DFT results

1. Zr2IrCo3 in R-3m: rev-vdW-DF2 DOS within ~0.4 eV of E_F 1.243 states/eV per atom
2. monoclinic SrNi2In2(001) surface in C2/m, monoclinic, slab thickness = 9.6 Å: GGA-PBEsol E_surf 1.12 J/m2
3. orthorhombic Co5Al3Ga3 in Imm2, orthorhombic: r²SCAN volume per atom 12.1 A^3/atom
4. monoclinic K2Cu2GeS4 in P2/c, monoclinic, K-site Cs (site 2 of 2), sublattice concentration 1/8: HSE (remark: doubtful: it includes the strain energy of another functional's geometry) energy of substitution 0.13 eV